DFT results

the reaction CH2CHCH2* → CH2CHCH* + H* on Ir(111) by r2SCAN+rVV10//rev-vdW-DF2 (remark: the same calculation in rev-vdW-DF2 missed its lab check) → transition-state energy relative to the adsorbed reactant 0.43 eV
reaction cyclo[CH2CHCHCHCHCH]* → C6H6* + H* on Si-terminated C54-TiSi2(111) by r2SCAN+rVV10//rev-vdW-DF2 (remark: the same calculation in rev-vdW-DF2 missed its lab check) → transition-state energy relative to the adsorbed reactant 0.59 eV
the reaction SiI4* → SiI3* + I* on Ni-terminated δ-Ni2Si(100) (axes b < a < c) by rev-vdW-DF2 (remark: this method missed its lab check; the saddle has no imaginary mode on a rigid slab; the barrier may be too low, as DFT didn't follow the whole path; it probably has a faster way to split; the saddle is mainly another motion than the bond's breaking) → transition-state energy relative to the adsorbed reactant 0.01 eV, transition-state energy referenced to the vapor-phase reactant -1.99 eV
reaction TaCp2* → Ta(Cp)* + (Cp)* on Si-terminated TaSi2(10-12) by rev-vdW-DF2 (remark: this method missed its lab check; the surface itself rearranges; the barrier may be far too high, as the path may not begin at the reactant's lowest pose) → transition-state energy relative to the adsorbed reactant 0.37 eV
elementary step HCOOH* → HCO* + OH* on Rh(111) at an Cl precoverage of 6.0 nm⁻², A = 1.01 nm² by RPBE//rev-vdW-DF2 (remark: the barrier may be too high, as the path starts above the reactants' lowest state; the reactant is unbound in this method, so this means little) → transition-state energy relative to the adsorbed reactant 1.41 eV
fragmentation of adsorbed CH2CHN(CH2)CH2 into CH2CHNCH2 and CH2 adspecies on Si-terminated NiSi2(111) by r2SCAN+rVV10//rev-vdW-DF2 (remark: the same calculation in rev-vdW-DF2 missed its lab check) → transition-state energy relative to the adsorbed reactant 1.48 eV
dissociation step Al(CH3)(a) → Al(a) + CH3(a) on molybdenum (110) by optB88-vdW//rev-vdW-DF2 (remark: the same calculation in rev-vdW-DF2 missed its lab check; the saddle is mainly another motion than the bond's breaking) → transition-state energy relative to the adsorbed reactant 0.72 eV
loss of one H atom from adsorbed CH3C(C)CHC to the Ru(0001) surface, leaving CH2C(C)CHC* and H* by optB88-vdW//rev-vdW-DF2 (remark: the same calculation in rev-vdW-DF2 missed its lab check) → transition-state energy relative to the adsorbed reactant 0.87 eV